Simulation summary

We ran HSE06 ΔSCF on r2SCAN+rVV10 geometries on a surface O atom (bonded to 3 Hf, and to Mg of the adsorbate; 0.6 Å below the adsorbate-free surface's top heavy atom; one of 2 alike) beside intact adsorbed MgCp2 on clean (-111) face of HfO2 in the monoclinic phase (0.76 nm⁻² coverage) (remark: its lab check passed, but had no case like this; partly dissociated, with a bond stretched by over 18%) and found that its core-level O 1s binding energy (from the vacuum level of the adsorbate-free surface, calibrated to one measured line) is 535.11 eV and its core-level O 1s binding-energy shift (relative to the substrate's own line) is -0.37 eV.
When an O atom (in C8H19O3Ti; bonded to C and Ti; one of 2 alike) of the adsorbed product of the step O-Ti(OtBu)3* + H2O → O-Ti(OH)(OtBu)2* + tBuOH (earlier: Ti(OtBu)4 binds at O-H and loses OtBu as tBuOH) on hydroxylated anatase TiO2(001) surface (4.7 terminal OH/nm²) (0.78 nm⁻² coverage) is calculated with PBEsol ΔSCF on r2SCAN+rVV10 geometries (remark: its lab check passed, but had no case like this; the real surface's full reconstruction is left out; the product may have lower forms), the core-level O 1s binding energy (from the vacuum level of the adsorbate-free surface, calibrated to one measured line) is 536.64 eV and the core-level O 1s binding-energy shift (relative to the substrate's own line) is 0.96 eV.
We ran r2SCAN ΔSCF on r2SCAN+rVV10 geometries on an O atom (in C2H4O2; bonded to H and C) of reacted acetic acid (inserted into a surface Si-Si bond) on bare Si(111), with adatoms and rest atoms (2×2) (coverage 0.65 per nm²) (remark: the real surface's full reconstruction is left out; other products may be lower) and found that its core-level O 1s binding energy (from the vacuum level of the adsorbate-free surface, calibrated to one measured line) is 536.65 eV.
We ran r2SCAN ΔSCF on r2SCAN+rVV10 geometries on a surface O atom (bonded to Si, and to Al of the adsorbate; accepting an H bond from N; 0.1 Å below the adsorbate-free surface's top heavy atom) beside intact adsorbed AlMe2Cl on OH/NH-terminated β-Si3N4(0001) with 6.0 OH nm⁻² and 6.0 NH nm⁻² (0.67 nm⁻² coverage) (remark: its lab check passed, but had no case like this; the surface is metastable, as it has a lower form; a bond of the surface opens) and found that its core-level O 1s binding energy (from the vacuum level of the adsorbate-free surface, calibrated to one measured line) is 536.31 eV.